Calculated properties

Al17O21N3 in P1, Al on N's site, site 1a at 0.48 0.24 0.51 by r2SCAN with HSE06 band edges -> PL FWHM (300 K, hole capture, initial charge 0) 0.76 eV
Lu2WO6 in P212121, W on Lu's site, site 4a at 0.01 0.1 0.47 by r2SCAN with HSE06 band edges (remark: further charges may be stable) -> PL FWHM (300 K, hole capture, initial charge +2) 0.63 eV
stannite Cu2ZnGeSe4 in I-42m, Ge on Zn's site by HSE06 (remark: further charges may be stable) -> emission FWHM at 300 K for electron capture in charge state +1 0.30 eV
Li2ScIO6 in R3, no. 146, native O interstitial by r2SCAN with HSE06 band edges -> emission FWHM at 300 K for electron capture in charge state +1 0.77 eV
BaZr(BO3)2 in R-3, no. 148, vanadium-on-Zr substitution by r2SCAN with HSE06 band edges -> PL FWHM (300 K, hole capture, initial charge -1) 0.79 eV
CaGe4O9 in C2, no. 5, Ge-site vacancy, site 4c at 0.22 0.29 0.32 by r2SCAN with HSE06 band edges (remark: further charges may be stable) -> PL FWHM (300 K, hole capture, initial charge -1) 0.79 eV
HfO2 in Pca21, Ru on Hf's site by r2SCAN with HSE06 band edges -> emission FWHM at 300 K for electron capture in charge state 0 0.62 eV
HfZrO4 in P21, no. 4, Zr-site vacancy by r2SCAN with HSE06 band edges -> emission FWHM at 300 K for electron capture in charge state -3 0.77 eV
ZrGe2O6 in C2/c, no. 15, Sb-on-Ge substitution by r2SCAN with HSE06 band edges -> emission FWHM at 300 K for electron capture in charge state 0 0.86 eV
pyrochlore La2Hf2O7 in Fd-3m, no. 227, Nb-on-Hf substitution by r2SCAN with HSE06 band edges -> PL FWHM (300 K, hole capture, initial charge 0) 0.70 eV
Zr(PO4)F in C2/c, no. 15, Nb-on-Zr substitution by r2SCAN with HSE06 band edges -> PL FWHM (300 K, hole capture, initial charge 0) 0.81 eV
3C-SiC in F-43m, no. 216, vanadium-on-Si substitution by DD-RSH-CAM (remark: further charges may be stable) -> PL FWHM (300 K, hole capture, initial charge 0) 0.45 eV
Ba4Ti3O10 in Fmm2, no. 42, native O interstitial by r2SCAN with HSE06 band edges -> emission FWHM at 300 K for electron capture in charge state -1 0.67 eV
La2GaN3 in C2/c, no. 15, Ga on the La site, site 8f at 0.24 0.21 0.85 by r2SCAN with HSE06 band edges -> PL FWHM (300 K, hole capture, initial charge -1) 0.50 eV
thoreaulite (SnTa2O6), W-on-Ta substitution by r2SCAN with HSE06 band edges -> PL FWHM (300 K, hole capture, initial charge 0) 0.64 eV
1T-HfSe2, Ta-on-Hf substitution by HSE06 -> PL FWHM (300 K, hole capture, initial charge 0) 0.28 eV
LuNbO4 in P2/c, no. 13, native Nb interstitial by r2SCAN with HSE06 band edges -> PL FWHM (300 K, hole capture, initial charge +3) 0.56 eV
Ca2TiO4 in Pnma, no. 62, native Ti interstitial by r2SCAN with HSE06 band edges (remark: further charges may be stable) -> emission FWHM at 300 K for electron capture in charge state +4 0.67 eV
Ba3SrO4 in Cmmm, no. 65, vanadium-on-Sr substitution by r2SCAN with HSE06 band edges (remark: further charges may be stable) -> PL FWHM (300 K, hole capture, initial charge +2) 0.68 eV
SrAs2O6 in P-31m, Cl on O's site by r2SCAN with HSE06 band edges (remark: further charges may be stable) -> PL FWHM (300 K, hole capture, initial charge -1) 0.76 eV
LaSb3O9 in Cmcm, La vacancy by r2SCAN with HSE06 band edges -> emission FWHM at 300 K for electron capture in charge state -2 0.71 eV
Ba3MgTa2O9 in P-3m1, no. 164, W-on-Ta substitution by r2SCAN with HSE06 band edges (remark: further charges may be stable) -> PL FWHM (300 K, hole capture, initial charge 0) 0.68 eV
α-Al2O3, Hf-on-Al substitution by r2SCAN with HSE06 band edges -> PL FWHM (300 K, hole capture, initial charge 0) 0.77 eV
BaTa2O6 in P-31m, no. 162, W-on-Ta substitution by r2SCAN with HSE06 band edges -> PL FWHM (300 K, hole capture, initial charge 0) 0.70 eV
CH10AlFN2O6P2 in Cmcm, no. 63, Si-on-Al substitution by r2SCAN+rVV10 with HSE06 band edges -> PL FWHM (300 K, hole capture, initial charge 0) 1.30 eV
Hf3O3N2 in Cm, no. 8, Nb-on-Hf substitution, site 2a at 0.05 0 0.68 by r2SCAN with HSE06 band edges -> PL FWHM (300 K, hole capture, initial charge 0) 0.60 eV
HfZr3O8 in I-42m, no. 121, Cr-on-Hf substitution by r2SCAN with HSE06 band edges -> emission FWHM at 300 K for electron capture in charge state 0 0.84 eV
NaBS2O8 in P2/c, Cl on O's site, site 4g at 0.16 0.15 0.99 by r2SCAN with HSE06 band edges (remark: further charges may be stable) -> emission FWHM at 300 K for electron capture in charge state +1 1.12 eV
M-type TbTaO4, W-on-Ta substitution by r2SCAN with HSE06 band edges (remark: further charges may be stable) -> PL FWHM (300 K, hole capture, initial charge 0) 0.70 eV
CaZrGeO5 in P-1, Nb on Zr's site, site 1a at 0 0 0 by r2SCAN with HSE06 band edges -> PL FWHM (300 K, hole capture, initial charge 0) 0.72 eV
Ba3(BO3)As in P63/mmc, no. 194, C-on-As substitution by r2SCAN with HSE06 band edges -> emission FWHM at 300 K for electron capture in charge state 0 0.40 eV
Bi6Ti3TeO18 in P1, no. 1, Sn-on-Bi substitution, site 1a at 0 0 0 by r2SCAN with HSE06 band edges -> emission FWHM at 300 K for electron capture in charge state 0 0.66 eV